Formula  Symmetry  System  Functional  Result
Sc5SiSe4(100) surface  #87  12.8 Å slab  r2SCAN meta-GGA  work function 3.00 eV
Co6Al5Ge  Cmmm  -  GGA-PBEsol  total magnetic moment per atom 0.11 μB/atom
Sc2H2ClBr3  #156  Va(Sc)^{0} (site 1 of 2), 32 atoms/cell  TM  cell spin magnetic moment 1 Bohr magnetons; maximum local spin moment 0.198 Bohr magnetons
TaSnSe4  #12  -  r2SCAN+D3(BJ)  volume per atom 24.9 Å^3/atom